DFT results

We ran hybrid DFT (HSE06) on a neutral H interstitial in Ca3UO6 (R-3) (40-atom cell) and found that its calculated maximum gap around the Fermi energy is 1.823 eV, its calculated energy separation between the highest filled and lowest empty states is 1.595 eV, its net μ_spin per cell is 1 μ_B and its largest local spin magnetic moment μ_spin is 0.830 μ_B. We ran hybrid DFT (HSE06) on a neutral Pd-on-Cu antisite defect (PdCu) in CuNiPd6 (C2/m, #12) (supercell of 32 atoms) and found that its density of states within about 0.4 eV of the Fermi energy is 0.501 states/eV per atom, its spin polarization ratio near the Fermi energy is -51.98 %, its net μ_spin per cell is 12.79 μ_B and its largest local spin magnetic moment μ_spin is 1.571 μ_B. When Br substituting for S (site 1 of 5) in a sheet of TiMo2S5Se (1 in 15) is calculated with DFT (PBEsol) (remark: doubtful), the work function Φ is 5.60 eV. When a Sn dopant on a Bi site (SnBi) in Bi2Fe (I4/mcm, #140) (1/16 substitution) is calculated with DFT-LDA (remark: doubtful: it includes the strain energy of another functional's geometry), the substitution energy is -0.44 eV. We ran HISS on the (10-10) surface plane of AlZn2Y3Mg3 (P-62m, #189) (film 13.1 angstroms in thickness) and found that its density of states within about 0.2 eV of the Fermi energy is 0.628 states/eV per atom. We ran r²SCAN+D3(BJ) on the (11-20) surface plane of Hf4C2SiGe (P-6m2, #187) (film 6.5 angstroms in thickness) and found that its calculated bandgap energy is 0.00 eV. We ran PET-OMat-S (machine-learned potential) on Cr3WZr2 (R-3m, #166) and found that its Hill-averaged shear modulus G_H is 60.47 GPa, its Young's modulus (Voigt–Reuss–Hill average) is 162.4 GPa, its elastic modulus C11 is 249.4 GPa, its elastic modulus C12 is 127.1 GPa, its elastic modulus C13 is 130.5 GPa and its elastic modulus C33 is 277.6 GPa. We ran SevenNet-l3i5 (machine-learned potential) on La2SbO2 (I4/mmm, #139) and found that its formation energy per atom is -2.73 eV per atom. We ran BEEF-vdW on the (100) surface plane of Ti6O (Cmmm, #65) (film 8.8 angstroms in thickness) and found that its work function Φ is 4.30 eV. When PbCuEr (P6_3mc, #186) is calculated with PBEsol+SOC, the density of states within about 0.2 eV of the Fermi energy is 2.554 states/eV per atom, the largest local spin magnetic moment μ_spin is 2.375 μ_B and the largest orbital moment magnitude on any atom is 3.260 μ_B. We ran optB88-vdW on the (010) surface plane of Ni2TiNa2S4 (C2/m, #12) (film 7.0 angstroms in thickness) and found that its density of states within about 0.2 eV of the Fermi energy is 0.870 states/eV per atom. When a Cu dopant on a Pt site (CuPt) (12-fold site) in Pt3Ti5 (P-4m2, #115) (1/12 substitution) is calculated with hybrid DFT (HSE06), the substitution energy is 2.57 eV. We ran hybrid DFT (HSE06) on the (010) surface of Al5P2As2Sb (Cm) (8.0 Å film) and found that its ionization potential (IP) is 5.82 eV. When the (001) surface plane of Zr8CN2 (C2/m, #12) (film 14.6 angstroms in thickness) is calculated with SOGGA, the work function Φ is 3.93 eV. We ran hybrid DFT (HSE06) on a neutral P interstitial in FrKAu4P2 (I-4m2) (32-atom cell, from the pure elements) (remark: doubtful: it includes the strain energy of another functional's geometry) and found that its E_f is 2.21 eV. We ran PBEsol+DMFT on a Pt dopant on a Ta site (PtTa) in gamma′-Co3Ta (1/8 substitution) and found that its largest long-lived d-shell local moment in the paramagnetic state is 0.327 μ_B and its maximum equal-time d-shell moment is 1.481 μ_B. When the (100) surface plane of ScLiK2Cl6 (I4/m, #87) (film 6.9 angstroms in thickness) is calculated with DFT (PBEsol), the surface energy γ is 0.22 J/m². When AlMnScS4 (Imma, #74) is calculated with DFT-LDA, the largest local spin magnetic moment μ_spin is 4.307 μ_B. When CuCd2InSe4 (Cm) is calculated with PET-OMAD-S (machine-learned potential), the volume is 26.0 Å³ per atom. When the (10-10) surface plane of ZnCdMgS3 (P6_3mc, #186) (film 3.4 angstroms in thickness) is calculated with DFT (PBEsol), the calculated bandgap energy is 1.44 eV. We ran hybrid DFT (HSE06) on a Bi dopant on a Si site (BiSi) (site 4 of 6) in Si8CGe7 (Pmm2, #25) (1/16 substitution) and found that its calculated energy separation between the highest filled and lowest empty states is 0.000 eV. When the neutral H interstitial (H_i) in GaInBP3 (Cm, #8) (supercell of 36 atoms) is calculated with Hartree-Fock, the net μ_spin per cell is 1 μ_B and the largest local spin magnetic moment μ_spin is 0.437 μ_B. We ran hybrid DFT (HSE06) on a Ca dopant on a Sr site (CaSr) in SrWO4 (strontium tungstate) (C2/c, #15) (1/4 substitution) (remark: doubtful: it includes the strain energy of another functional's geometry) and found that its substitution energy is 0.26 eV. When the (100) surface plane of HgCd2Mg2Te5 (Imm2, #44) (film 6.9 angstroms in thickness) is calculated with DFT (PBEsol), the ionization potential (IP) is 5.37 eV.